Task: estimate the transition-state theory on r2SCAN+rVV10 result for a single Mo adatom on Cu(110) under 3% of biaxial compression (remark: not checked against measurements; the adatom is metastable, as it's lower once it enters or rearranges the surface; the adatom is partly embedded, or the surface buckles under it; the prefactor is assumed, and may be tenfold off).
Answer: k_hop per path along the easiest direction (T = 25 °C) 1.9e+10 s⁻¹, k_hop per path along the easiest direction (T = 100 °C) 6.3e+10 s⁻¹ and k_hop per path along the easiest direction (T = 250 °C) 2.5e+11 s⁻¹

Task: estimate the LAK on r2SCAN geometries result for As-substituted 3C-SiC (F-43m) at a doping level of 1.5×10²¹ atoms/cm³ (3.12% of C lattice positions) (periodic array of neutral dopants, at the undoped r2SCAN lattice, no spin-orbit coupling) (remark: the same calculation in HSE06 missed its lab check).
Answer: calculated ΔEg on doping (host-like band edges) -0.216 eV

Q: What does transition-state theory on rev-vdW-DF2//r2SCAN+rVV10 give for the etch step (*Ge)2SiCl2 + HCl(g) → (*Ge)SiCl3 + *GeH (HCl breaking the Si-Ge back bond; once the site has reacted with 1 Cl2) on Cl-covered Si₀.₅Ge₀.₅(100) surface (2×1, 1 Cl on each dimer atom) (at the Si that starts bonded to Cl at 2.03, Cl at 2.09, Ge at 2.37 and Ge at 2.43 Å, whose 2.37 Å bond breaks, 1.22 nm² cell) (remark: r2SCAN+rVV10 missed its lab check on barriers; a lower path may exist; includes the strain of a crowded layer; one random arrangement of the alloy; other bonds change too)?
A: The log10 of the rate of passage through the TS in s⁻¹ per free site from the gas-phase reactant at 1 Torr and 25 °C is -19.2, the log10 of the rate of passage through the TS in s⁻¹ per free site from the gas-phase reactant at 1 Torr and 250 °C is -10.0, the log10 of the rate of passage through the TS in s⁻¹ per free site from the gas-phase reactant at 1 Torr and 600 °C is -5.0, the log10 of the forward rate constant (s⁻¹) at 25 °C, starting from the adsorbed reactant is -12.9 and the log10 of the forward rate constant (s⁻¹) at 250 °C, starting from the adsorbed reactant is -2.7.

Q: What does r2SCAN+rVV10 give for the etch step (*O)2(*S)SiF + HF(g) + HF(g) → (*O)(*S)SiF2 + *OH + HF(g) (HF breaking the Si-O back bond, with a second HF as the proton's relay; S in place of one of the site's O neighbours) on hydroxylated α-cristobalite SiO₂(101) surface with a single-silanol density of 4.9 OH/nm² (1.63 nm² cell)?
A: The ΔZPE of activation from the adsorbed state is -0.07 eV, the zero-point vibrational energy correction to the TS energy, with separated reactants as the zero of energy is 0.10 eV, the ZPE correction to the co-adsorption energy of the two molecules in the pre-reaction state is 0.17 eV and the difference in zero-point vibrational energy between the separated products and the separated reactants is 0.09 eV.

Task: estimate the optB88-vdW//r2SCAN+rVV10 result for an inhibitor layer of butanethiol (bound by BuSH → C4H9S* + H*) on clean C54-TiSi₂(001) (1.57 nm² cell) (remark: r2SCAN+rVV10 missed its lab check on layers' densities and losses; the slab has a lower form).
Answer: coverage-dependent reaction energy per added molecule (3.8 to 4.5 molecules per nm²) -1.71 eV, coverage-dependent reaction energy per added molecule (4.5 to 5.1 molecules per nm²) -1.49 eV and coverage-dependent reaction energy per added molecule (5.1 to 5.7 molecules per nm²) -0.53 eV

Task: estimate the r2SCAN meta-GGA result for an O atom (bonded to 1 In and 3 Zn; 3.73 Å from the defect) at interstitial H (charge +1; as a hydroxyl; nearest metals Zn at 2.3 Å, Zn at 2.4 Å, Zn at 2.4 Å, Zn at 2.5 Å and Zn at 2.9 Å) in amorphous indium zinc oxide with an atomic In:Zn ratio of 1:5 (remark: not checked against measurements; a learned potential made the glass; includes a lasting rearrangement of the glass; without the cell's charged background, about 0.2 eV higher per unit of positive charge; with the core hole its sign may differ).
Answer: initial-state contribution to the O 1s binding energy shift from the average over O atoms in the defect-free film -0.37 eV and initial-state ΔBE(O 1s) vs. the same atom without the defect -0.26 eV

Q: What does B2GP-PLYP-D3(BJ)//ωB97X-D3(BJ) give for the gas-phase dissociative ionization e⁻ + AsH2(iPr) → AsH(iPr) + H⁺ + 2 e⁻ (remark: not checked against measurements)?
A: The reaction threshold energy from thermochemistry at 0 K is 16.58 eV.

Task: estimate the RPBE ΔSCF on r2SCAN+rVV10 geometries result for a surface Ti atom (bonded to 5 N, and to O of the adsorbate; 0.3 Å above the adsorbate-free surface's top heavy atom; one of 4 alike) beside intact adsorbed RuO4 on bare TiN(100) (coverage 0.86 per nm²) (remark: its lab check passed, but had no case like this; partly dissociated, with a bond stretched by over 18%).
Answer: Ti 2p3/2 binding energy shift relative to the substrate peak 0.43 eV

Task: estimate the DD-PBE0 on HSE06 geometries result for the F–Cu complex (FO–CuZn) in zincite (ZnO) (charge +1, spin 1/2, about Cs symmetry, nucleus: O with 4 Zn at 1.97 to 1.98 Å, 5.05 Å from the atom with the most spin).
Answer: isotropic hyperfine parameter a for ¹⁷O -1.38 MHz, anisotropic ¹⁷O hyperfine coupling constant b (A∥ = a + 2b) -0.69 MHz, eQV_zz/h at the ¹⁷O nucleus -0.41 MHz and spin-up minus spin-down electron count in the atom's Voronoi cell 0.003 electrons

Task: estimate the HISS result for N on O's site in amorphous In-Ga-Zn oxide (In:Ga:Zn = 1:4:1) (at an O site originally bonded to Ga at 1.80 Å, Ga at 1.81 Å, Ga at 2.03 Å) (remark: a learned potential made the glass; not checked against measurements, and a related check on crystals missed; a single hole may be bound too weakly; one site in one model; includes a lasting rearrangement of the glass).
Answer: U_eff 0.18 eV

Task: estimate the ωB97X-D3(BJ) result for gaseous GeH2(NHMe2) (name: (dimethylamine)dihydridogermanium).
Answer: zero-point energy 3.002 eV

Task: estimate the PBEsol ΔSCF on r2SCAN+rVV10 geometries result for a C atom (in C10H14InO4; bonded to 3 H and C; one of 4 alike) of the adsorbed product of the step O-H* + In(acac)3 → O-In(acac)2* + Hacac on amorphous InGaZnO₄ with a surface OH density of 6.9 nm⁻² (coverage 0.86 per nm²) (remark: not checked against measurements; one small patch, and a learned potential made the glass; the surface is metastable, as it has a lower form; the product may have lower forms).
Answer: core-level C 1s binding-energy shift (relative to C bonded to 3 H and C in gaseous In(acac)3) -0.67 eV